First-principles data

crystal & symmetry & method & result \\
\hline
Nb3Ir & Pm-3n & PBEsol+DMFT & largest persistent d-electron local moment in the paramagnet 0.070 μ_B; largest instantaneous d-shell moment m$_{inst}$ 1.720 μ_B \\
lanthanum yttrium scandium oxide La$_3$YSc$_2$O$_6$ & C2/m & DFT-PBEsol & mean atomic volume 19 Å³ per atom \\